First-principles data

1. NH2 adsorbed on TiN(111), with a full layer of O in the places of the next N, coverage 1.08 per nm², intact: vdW-DF2 (remark: not checked against measurements; an idealized termination; a bond of the surface opens) E_ad (negative values indicate attraction to the surface) -3.37 eV
2. freestanding (101)-oriented Hf0.5Zr0.5O2 thin film 8 cation layers thick, cut from the ferroelectric orthorhombic Pca2_1 phase, polar c axis, layer-by-layer Hf/Zr ordering, 4 adsorbed H2O per face per 37 Å² surface unit cell: r2SCAN+rVV10 (remark: not checked against measurements; includes the effect of the field from its faces' net charge; it may have no barrier to the lower form; only metastable) excess stress per surface in the direction of the 5.04 Å cell edge (positive values tensile) -1.32 N/m, excess in-plane normal force per unit width per face perpendicular to the 5.04 Å cell edge (positive in tension) -1.01 N/m, per-face excess shear stress magnitude along the 5.04 Å cell vector 0.77 N/m
3. a-SiO2 (4.1 OH/nm²), reaction O-[C2H6ClSi]* + Hf(NMe2)4 → O-Hf(NMe2)3* + [C2H6ClSi]NMe2 (Hf(NMe2)4 = tetrakis(dimethylamido)hafnium) at a full inhibitor layer of dichlorodimethylsilane (bound by SiMe2Cl2 + H* → SiC2H6Cl* + HCl; 2.8 per nm²), 1.45 nm² periodic slab, gas held at 10 Pa: transition-state theory on r2SCAN+rVV10 (remark: not checked against measurements; an unconfirmed saddle; one patch of a glass that a learned potential made; the slab has a lower form; with estimated vibrations) log10 A (s⁻¹), reaction from the adsorbed state, 250 °C 9.9, base-10 logarithm of the unimolecular rate constant from the adsorbed state in s⁻¹ at 250 °C -15.5
4. the reaction CH3CH(CH3)NCHCHNC(CH2)CH3* → CH3CH(CH3)NCHCHN* + CH3CCH2* on Ni/Si-terminated NiSi(111): rev-vdW-DF2 (remark: this method missed its lab check) activation energy (E_a) relative to the adsorbed reactant state 1.36 eV, apparent activation barrier, referenced to the gas-phase reactant -2.88 eV
5. rutile tin(IV) oxide, Ti(Sn), charge 0, atom: O with 1 Ti at 2.00 Å and 2 Sn at 2.08 Å, 2.0 Å from the defect: r2SCAN ΔSCF (remark: such values missed their lab check) O 1s core-level shift relative to the perfect crystal -0.31 eV, initial-state contribution to the O 1s core-level shift relative to the perfect crystal -0.11 eV, final-state relaxation contribution to the O 1s BE shift from the perfect-lattice value -0.20 eV
6. monoclinic Hf0.5Zr0.5O2, space group P21/c, doped with lanthanum (6.25% of cation sites) and containing 1.56% compensating oxygen vacancies, lattice-matched to the polar phase's (111) plane under +1% biaxial strain, own minimum-energy orientation, cation disorder from a single Hf15Zr15La2O63 SQS: r2SCAN+rVV10 (remark: not checked against measurements) short lattice constant of the pseudocubic cell 4.971 Å, intermediate pseudo-cubic cell parameter 5.122 Å, longest pseudocubic lattice constant 5.320 Å
7. the gas-phase oxidative addition Mo(C6H6)(CO)2 + SiH4 → MoH(C6H6)(SiH3)(CO)2: r2SCAN-D4//ωB97X-D3(BJ) (remark: the same calculation in ωB97M-V missed its lab check on transition metals' reaction enthalpies; the bond is only partly broken in the product) enthalpy change of the reaction at 298 K -134.1 kJ/mol
8. gas-phase reaction between SnCl4 and SiCl2 yielding the insertion product Sn(SiCl3)Cl3: transition-state theory with Eckart tunneling on ωB97M-V//ωB97X-D3(BJ) (remark: this method missed its lab check on rates; overstated, as the saddle lies below the reactants; may be far slower at low pressure) log10(k_∞/k_coll) at 100 °C -5.6, log10(k_∞/k_coll) at 200 °C -5.5, log10(k_∞/k_coll) at 300 °C -5.5, log10(k_∞/k_coll) at 400 °C -5.5
9. reaction star-C4* → CCC* + C* on Si-terminated C54-TiSi2(111), star-C4: three bare carbon atoms around a fourth: rev-vdW-DF2 (remark: not checked against measurements; the surface itself rearranges) reaction energy E_rxn, non-interacting separate adsorbates -0.11 eV
10. gas-phase dissociation TaF5(OMe2) → TaF5 + Me2O: PBE0-D3(BJ)//ωB97X-D3(BJ) (remark: not checked against measurements) bond dissociation energy at 0 K 1.00 eV
11. molybdenum (100) surface, bare before adsorption, with 15.2 × 10¹⁴ S atoms/cm² adsorbed, 0.79 nm² supercell: r2SCAN+rVV10 (remark: a rebuilt layer, which a real surface needn't reach; r2SCAN+rVV10's magnetism here may be an artefact) initial mean Bader charge of surface Mo later bonded to 3 added S -0.03 e, avg. Bader partial charge, surface Mo carrying 3 added S, after modification 0.65 e, mean d(Mo–Mo) of intact back bonds, pre-modification, surface Mo receiving 3 added S 2.702 Å, post-modification average Mo–Mo back-bond distance (unbroken bonds) at surface Mo sites with 3 added S 2.947 Å
12. monoclinic HfO2 in P21/c, Fe on Hf's site, charge 0, spin 2, about C1 symmetry: hybrid DFT (HSE06) (remark: the ground state is unsure) summed spin population Σρ(Fe) 3.78 electrons, summed spin population Σρ(Hf) 0.03 electrons, summed spin population Σρ(O) 0.19 electrons